| crystal | symmetry | case | functional | remark | result |
|---|---|---|---|---|---|
| HfNbCGa | P6_3mc, no. 186 | constrained to the HfNbCSn lattice | r²SCAN | - | density of states within about 0.2 eV of the Fermi level 0.301 states/eV per atom |
| HfZr2Cu | P4/mmm, no. 123 | +0.8% (001) biaxial strain | LDA | - | volume 18.8 Å³ per atom |
| Cd5SSeTe3 | R3m, no. 160 | constrained to the Hg5SSeTe3 lattice | HISS | - | computed band gap 1.34 eV |
| LaPtTe | P-6m2, no. 187 | - | SG4 | without LO-TO splitting | highest zone-center phonon frequency 187 cm⁻¹ |